Simulation summary

strontium metavanadate in No. 12, (110) surface, film thickness 6.7 Å by DFT-HSE06 (remark: doubtful: the cells may differ in a second way, such as a distortion that only some of them made, so their differences needn't come from the stated change) -> computed bandgap 4.11 eV
bismuth-I, point defect Y_Bi, 1 out of 32 by MACE-MPA-0 (machine-learned potential) -> energy of substitution -0.59 eV
CaPt₂Ga₂ in No. 139, (100) surface, film thickness 6.1 Å by optB88-vdW (remark: doubtful: it includes the strain energy of another functional's geometry) -> surface energy σ 1.11 J/m²
In₂AlAs₃ in No. 20, (110) surface, film thickness 16.9 Å by DFT-r2SCAN -> conduction band minimum below the vacuum level 3.79 eV
Zr₄Te₃Se in No. 6 by DFT-HSE06 -> density of states within about 0.4 eV of the Fermi energy 0.335 states/eV per atom, G_VRH 53.67 GPa, Young's modulus E in the Hill approximation 136.3 GPa, highest zone-center phonon frequency of the computed cell 228.9 cm-1, Poisson's ratio νH in the Hill approximation 0.270, longitudinal wave velocity of the polycrystalline aggregate 4.806 km/s
alpha-technetium trichloride by rVV10 -> formation energy from the elements -0.91 eV/atom
Cr6AlGe in Pm-3 by N12 -> density of states within about 0.4 eV of the Fermi energy 0.745 states/eV per atom
Ca₆Mg₅Al in No. 12, point defect V_Ca⁰ (next to 1 Al, 6 Ca and 7 Mg), 24 atoms per supercell, pure elements as reference by optB88-vdW (remark: doubtful: it includes the strain energy of another functional's geometry) -> ΔEf 1.23 eV